DFT-r2SCAN predicts that an O substitutional on As (O_As) in aluminum arsenide (charge +1, C3v symmetry, local vibrational mode: the 4th highest of 5, in a phonon gap) (remark: the structure may be metastable in r2SCAN) has a share of the mode's kinetic energy (on an Al 1.94 Å from the defect's O, the 3rd highest in share of 3 such) of 0.06 and an angle of the motion from a ⟨111⟩ direction (for the defect's O) of 1 degrees. DFT-r2SCAN predicts that Si on Ga's site with added H near the interface of Al2SiO5 on GaN(0001) (at a depth of 3.5 Å in GaN, measured from interface 1 between its Ga face (0001) and Al2SiO5) (remark: one site in one model; a metastable level in HSE06; the passivant doesn't stay bonded at the defect; the same calculation in HSE06 missed its lab check) has a transition level above valence band of GaN (+1/0) of 0.79 eV. DFT-r2SCAN gives an O atom (bonded to 2 Ga and 1 Zn; 2.75 Å from the defect) at interstitial H (charge -1; as H on metal; nearest metals Ga at 1.7 Å, Zn at 1.8 Å, Ga at 2.2 Å, Zn at 3.0 Å and Ga at 3.1 Å) in amorphous gallium-zinc oxide (2:1 Ga:Zn) (remark: such values missed their lab check; a learned potential made the glass; usually not the lowest form at this charge) a quadrupole coupling C_Q of ¹⁷O of 3.57 MHz and a field-gradient asymmetry η of 0.35. DFT-PBEsol gives hydrogen diffusion along the CSL heterointerface of Ir(111) and O-terminated low-quartz SiO2(0001) (13:4 supercell match, relative rotation 13.9°, with the strain (-0.4% and -0.4%) applied to SiO2) (remark: the same calculation in r2SCAN missed its lab check; an idealized interface) an activation energy including any defect formation (along [-101]) of 0.81 eV, an activation energy including any defect formation (along [1-21]) of 0.81 eV, an activation energy in the easiest direction minus the bulk's of 0.38 eV and an activation energy in the easiest direction minus the bulk's, plus the segregation energy of -1.76 eV.